DFT results

Q: What does r²SCAN give for an In4GaP4Sb(100) slab (Imm2, No. 44) (6.3 Å thin film)?
A: The specific surface energy is 0.68 J m⁻².

Task: estimate the rev-vdW-DF2 result for a Ge substitutional on Te in PtTe (R-3m, No. 166) (substituted fraction x = 1/14) (remark: doubtful: it includes the strain energy of another functional's geometry).
Answer: substitution energy 0.23 eV

Task: estimate the r²SCAN result for K4CuAgSb2 (C2/m, No. 12).
Answer: bulk modulus K 19 GPa

Q: What does r2SCAN+SOC give for a Ba2Se3(110) slab (I41md, No. 109) (12.8 Å thin film)?
A: The IP is 4.81 eV.

Task: estimate the SOGGA result for the (110) surface of Nb4W3Mo4 (C2/m) (13.3 Å film) (remark: doubtful: it includes the strain energy of another functional's geometry).
Answer: specific surface energy 3.36 J m⁻²

Q: What does PBEsol give for an Al substitutional on Ti in MgTiTa2O8 (C2, No. 5) (substituted fraction x = 1/4)?
A: The total spin moment per cell is 0.996 Bohr magnetons and the largest on-site spin moment is 0.159 Bohr magnetons.

Task: estimate the r²SCAN result for La4SnPbGe4 (P4/m, No. 83).
Answer: density of states N(E) averaged over approximately EF ± 0.4 eV 0.438 states/eV per atom and alloy formation enthalpy from the P4/mbm parent compounds La2SnGe2 and La2PbGe2 0.884 meV per atom

Task: estimate the AM05 result for BaSr3Rh2H10 (Pmm2, No. 25) (remark: doubtful: it includes the strain energy of another functional's geometry).
Answer: ΔEf -0.64 eV atom⁻¹

Q: What does r²SCAN give for inverse spinel Mg2TiO4 (Imma, No. 74)?
A: The theoretical maximum gap around the Fermi energy is 3.107 eV and the theoretical energy separation between the highest filled and lowest empty states is 3.107 eV.

Q: What does r²SCAN give for a Ge substitutional on Si in orthorhombic inverse perovskite Sr3SiO (substituted fraction x = 1/8)?
A: The substitution energy is -0.55 eV.

Q: What does MACE-MPA-0 (machine-learned potential) give for the neutral Al vacancy (site 2 of 2) in PdAl3 (Pnma, No. 62) (supercell of 32 atoms, under palladium-rich conditions)?
A: The ΔEf is 0.47 eV.

Q: What does LDA give for a Ti3Ru2(101) slab (P4/mmm, No. 123) (9.0 Å thin film)?
A: The density of states N(E) averaged over approximately EF ± 0.2 eV is 0.864 states/eV per atom.

Task: estimate the SOGGA result for Mg2InBi (Pmmn) (remark: doubtful).
Answer: density of states N(E) averaged over approximately EF ± 0.2 eV 0.408 states/eV per atom

Q: What does PBEsol give for the neutral Mo vacancy in W2Mo2GeSi7 (Cm, No. 8) (supercell size: 36 atoms)?
A: The density of states N(E) averaged over approximately EF ± 0.4 eV is 0.138 states/eV per atom.

Q: What does r2SCAN+D4 give for a Si substitutional on As (site 1 of 2) in In4P3As (P3m1, No. 156) (substituted fraction x = 1/6)?
A: The substitution energy is 1.79 eV.

Q: What does HSE06 give for a Ta10Nb3(010) slab (P-1, No. 2) (16.2 Å thin film)?
A: The theoretical electronic band gap is 0.00 eV.

Q: What does HISS give for a ScAgF4(010) slab (P21/c, No. 14) (12.9 Å thin film)?
A: The IP is 8.42 eV.

Task: estimate the LDA result for Rb4KF5 (I4/m, No. 87) (remark: doubtful).
Answer: hole eff. mass (directional harmonic avg.) 2.847 mₑ

Q: What does r²SCAN give for a Hf substitutional on vanadium in kagome-staircase Ni3V2O8 (substituted fraction x = 1/4)?
A: The unit cell dimension a is 5.882 Å, the cell length b is 11.49 Å, the c is 8.291 Å, the doped-site bond distance d_avg, averaged over the 4 nearest neighbours is 1.956 Å and the volume change per atom is 2.301 %.

Task: estimate the PET-MAD-S 1.6 (machine-learned potential) result for the (010) surface of Ba2Pt2In (C2/c) (6.2 Å film).
Answer: specific surface energy 0.78 J m⁻²

Task: estimate the rev-vdW-DF2 result for the neutral In vacancy (site 1 of 2) in Sr9In3O2 (P-3m1, No. 164) (supercell size: 28 atoms).
Answer: density of states N(E) averaged over approximately EF ± 0.4 eV 0.731 states/eV per atom

Q: What does r²SCAN give for Pb5CdS3Se3 (Pmm2)?
A: The theoretical maximum gap around the Fermi energy is 0.534 eV and the theoretical energy separation between the highest filled and lowest empty states is 0.534 eV.

Q: What does r2SCAN+SOC give for Hf2Cu3Ga (Fmmm, No. 69)?
A: The density of states N(E) averaged over approximately EF ± 0.4 eV is 0.644 states/eV per atom.

Task: estimate the LDA result for B substituting for Al (site 1 of 2) in InAl2As3 (Cc) (1 in 12) (remark: doubtful: it includes the strain energy of another functional's geometry).
Answer: substitution energy 1.96 eV

Task: estimate the r²SCAN result for a Pt substitutional on Rh in Zr4RhCu3 (R-3m, No. 166) (substituted fraction x = 1/4).
Answer: substitution energy -0.47 eV

Q: What does MACE-MPA-0 (machine-learned potential) give for YSc2N3 (P21/m, No. 11)?
A: The average volume per atom is 12.7 Å^3/atom.

Q: What does PET-OMAD-S (machine-learned potential) give for Zr3Ti3GeSi2 (P-62m, No. 189)?
A: The Hill-averaged shear modulus GH is 67.34 GPa, the Young's modulus (Voigt–Reuss–Hill average) is 170.8 GPa, the elastic constant C11 is 213.5 GPa, the elastic constant C12 is 71.66 GPa, the elastic constant C13 is 93.17 GPa and the elastic constant C33 is 164.4 GPa.

Task: estimate the r2SCAN+rVV10 result for a FeNiZn2(110) slab (P4/mmm, No. 123) (7.4 Å thin film).
Answer: specific surface energy 2.09 J m⁻²

Task: estimate the PBEsol+SOC result for Ho2SbO2 (I4/mmm, No. 139).
Answer: theoretical electronic band gap 0.00 eV

Q: What does HSE06 give for a Ca6ZnAl(100) slab (I4/mmm, No. 139) (13.2 Å thin film) (remark: doubtful: it includes the strain energy of another functional's geometry)?
A: The specific surface energy is 0.56 J m⁻².

Q: What does r²SCAN give for a Ba2Mg6In(100) slab (C2/m, No. 12) (21.2 Å thin film)?
A: The specific surface energy is 0.49 J m⁻².

Q: What does PBEsol give for MnPd4Ni4 (I4/mmm, No. 139)?
A: The magnetic moment is 0.80 Bohr magnetons per atom.